DFT (r2SCAN) run on Y2Fe3Al in R-3m, #166 finished: density of states within about 0.4 eV of the Fermi level = 1.053 states/eV per atom, spin polarisation near the Fermi level = -46.43 %, largest spin moment on one atom = 2.559 μB
DFT (PBEsol) run on In4GaTe4Se in Imm2 finished: density of states within about 0.4 eV of the Fermi level = 0.428 states/eV per atom
DFT (PBEsol) run on LaNiSiN in P4/nmm, #129 finished: density of states within about 0.4 eV of the Fermi level = 0.453 states/eV per atom
DFT-LDA run on ZrMoSe4 in Cm, #8 finished: density of states within about 0.4 eV of the Fermi level = 0.377 states/eV per atom
DFT (r2SCAN) run on TlTe in C2/c, #15, cadmium at the thallium position (Cd_Tl), 1-in-16 replacement (remark: doubtful) finished: density of states within about 0.4 eV of the Fermi level = 0.175 states/eV per atom
DFT (r2SCAN) run on CaAu2Al in P6_3/mmc, #194 finished: density of states within about 0.4 eV of the Fermi level = 0.366 states/eV per atom
DFT-LDA run on La5Ga2Sn in I4/mcm, #140, neutral antisite gallium on the lanthanum sublattice (Ga_La) (6-fold site), 32 atoms/cell finished: density of states within about 0.4 eV of the Fermi level = 0.978 states/eV per atom
DFT (PBEsol) run on TiNb2Ge6 in C222, #21, neutral germanium vacancy (V_Ge) (next to 5 Ge, 2 Nb and 3 Ti), 36 atoms/cell finished: density of states within about 0.4 eV of the Fermi level = 0.396 states/eV per atom
DFT (PBEsol) run on gamma′-TaCo3, gallium at the cobalt position (Ga_Co), 1-in-24 replacement finished: density of states within about 0.4 eV of the Fermi level = 1.000 states/eV per atom
DFT (r2SCAN) run on HfZr5GaBi2 in Amm2 finished: density of states within about 0.4 eV of the Fermi level = 0.408 states/eV per atom, shear modulus (Hill average) = 56.54 GPa, Young's modulus (Hill average) = 144.7 GPa, energy of mixing from Hf6GaBi2 and Zr6GaBi2 in the P-62m structure = -15.79 meV/atom, Poisson's ratio (Hill average) = 0.279, longitudinal speed of sound in a polycrystal = 4.496 km/s
r²SCAN+SOC run on CaZn2 in P6_3/mmc, #194, aluminum at the zinc position (Al_Zn) (6-fold site), 1-in-24 replacement finished: density of states within about 0.4 eV of the Fermi level = 0.411 states/eV per atom
r²SCAN+SOC run on Ca2AgPdZn in C2/c, #15 finished: density of states within about 0.4 eV of the Fermi level = 0.475 states/eV per atom
hybrid DFT (HSE06) run on IrRu8 in I4/mmm finished: density of states within about 0.4 eV of the Fermi level = 0.814 states/eV per atom
HSEsol run on CoAl4 in I4/mmm, #139, neutral carbon interstitial (C_i), 25 atoms/cell finished: density of states within about 0.4 eV of the Fermi level = 0.289 states/eV per atom
rMS-RPBEl run on WVO4 in P-42_1m, #113 finished: density of states within about 0.4 eV of the Fermi level = 0.388 states/eV per atom
TM run on ordered Mg0.6Zn0.4 in C2/m, #12, cadmium at the zinc position (Cd_Zn), 1-in-12 replacement finished: density of states within about 0.4 eV of the Fermi level = 0.309 states/eV per atom